Calculated properties

LaAuZnP₂ (space group No. 156) | r²SCAN | bulk modulus of elasticity: 81.2 GPa
LiPd₃Al (space group No. 63) | r²SCAN | absorption cross section per unit volume of a small sphere in water from 400 to 700 nm: 23 μm²/μm³ | absorption cross section per unit volume of a small sphere in water from 700 to 1350 nm: 4.6 μm²/μm³
TmCo₂Si₂ (space group No. 139) | r²SCAN | absorption cross section per unit volume of a small sphere in water from 400 to 700 nm: 18 μm²/μm³ | absorption cross section per unit volume of a small sphere in water from 700 to 1350 nm: 6.5 μm²/μm³
MoMnAl₂ (space group No. 99) | r²SCAN | ρλ product along the least favorable axis: 46.3 ×10⁻¹⁶ Ω m²
nickel tungstate (space group No. 13) | r2SCAN+U | mean atoms-in-molecules (AIM) basin volume for Ni: 8.7 Å³ | mean atoms-in-molecules (AIM) basin volume for W: 8.7 Å³ | mean atoms-in-molecules (AIM) basin volume for O: 11.7 Å³
K₂Cu₂PuSe₄ (space group No. 12) | HSE | calculated direct gap E_g^dir: 0.61 eV
KGe₃SbO₉ (space group No. 188) | r²SCAN | Ge quadrupolar coupling magnitude: 24.2 MHz | max. NQR freq. (Ge): 4.02 MHz | electric field gradient (EFG) V_zz at antimony nuclei: -2.77 ×10²¹ V/m² | electric field gradient asymmetry η at the antimony nucleus: 0.00 | Sb quadrupolar coupling magnitude: 36.4 MHz | max. NQR freq. (Sb): 10.9 MHz
Pd₈In₂Te (space group No. 123) | r²SCAN | calculated band gap: 0.0 eV
K₂ScIO₆ (space group No. 166) | r²SCAN | number of electrons in occupied 2p states per O atom: 5.0 | O 2p-band center vs. VBM (occupied states): -2.46 eV
BaSrAgZn (space group F-43m) | r²SCAN | D(E_F): 0.90 per eV per atom
Sr₄CaPd₂ (space group No. 46) | r²SCAN | ρλ product along the least favorable axis: 62.7 ×10⁻¹⁶ Ω m²
Sr₂PdAu₃Al₄ (space group No. 115) | r²SCAN | volume per atom: 21 A^3/atom
BaAg4Sb2 (space group P42/mnm) | r²SCAN | electric field gradient (EFG) V_zz at barium nuclei: -4.58 ×10²¹ V/m² | electric field gradient asymmetry η at the barium nucleus: 0.38 | Ba quadrupolar coupling magnitude: 26.1 MHz | max. NQR freq. (Ba): 13.4 MHz | electric field gradient (EFG) V_zz at silver nuclei: 4.13 ×10²¹ V/m² | electric field gradient asymmetry η at the silver nucleus: 0.14
YMg2Ga4 (space group C2/c) | r²SCAN | average Bader charge of Y: 1.64 e | average Bader charge of Mg: 1.52 e | average Bader charge of Ga: -1.17 e
Ba₂CuN₂ (space group No. 139) | HSE | calculated band gap: 0.0 eV
Hf₂W₂C₃ (space group No. 12) | r²SCAN | density of states at the Fermi level with spin-orbit coupling: 0.34 per eV per atom | E_coh (SOC): 7.73 eV/atom
NpHTeI (space group No. 160) | r2SCAN+rVV10 | bandgap calculated with spin–orbit coupling (SOC): 0.00 eV
Y₂Ag₂Se₃S (space group No. 8) | r²SCAN | effective mass of holes in the b direction: 0.55 m0 | hole effective mass m_h* at 30° to the [101] axis: 0.60 m0 | hole effective mass m_h* at 11° to the [10−1] axis: 0.65 m0
Tl₃Bi₂InS₆ (space group No. 12) | HSE | calculated direct gap E_g^dir: 1.64 eV | bandgap calculated with spin–orbit coupling (SOC): 1.10 eV | calculated lowest direct bandgap including spin-orbit interaction: 1.27 eV
Ni6Ge2H (space group Fm-3m) | r²SCAN | number of electrons in occupied 3d states per Ni atom: 8.9 | centre of gravity of the occupied Ni 3d states with respect to the Fermi energy: -2.31 eV | number of electrons in occupied 4s states per Ge atom: 1.5 | centre of gravity of the occupied Ge 4s states with respect to the Fermi energy: -10.18 eV | number of electrons in occupied 4p states per Ge atom: 3.1 | centre of gravity of the occupied Ge 4p states with respect to the Fermi energy: -5.13 eV
Y₃FeIn₃Ge₂ (space group No. 189) | r²SCAN | number of electrons in occupied 5p states per In atom: 2.2 | centre of gravity of the occupied In 5p states with respect to the Fermi energy: -3.27 eV | number of electrons in occupied 4s states per Ge atom: 1.3 | centre of gravity of the occupied Ge 4s states with respect to the Fermi energy: -8.84 eV | number of electrons in occupied 4p states per Ge atom: 3.1 | centre of gravity of the occupied Ge 4p states with respect to the Fermi energy: -2.77 eV
LiSc₂SbO₆ (space group No. 146) | HSE | calculated direct gap E_g^dir: 5.70 eV | bandgap calculated with spin–orbit coupling (SOC): 5.65 eV | calculated lowest direct bandgap including spin-orbit interaction: 5.69 eV
K3Ag2VCl9 (space group P-3m1) | r2SCAN+U+rVV10 | site-projected magnetic moment of Ag: 0.21 μB | site-projected magnetic moment of V: 1.78 μB
Tl4CoBr6 (space group Cc) | r2SCAN+U+rVV10 | volume per atom: 34 A^3/atom